Simulation summary

Within SevenNet-0 (machine-learned potential), Al2Cu6CoRu3 (Cm, no. 8) (remark: doubtful: it relaxed to a cell whose proportions differ from the given one's by over 8%) is found to have a mean atomic volume of 12.7 Å³ per atom.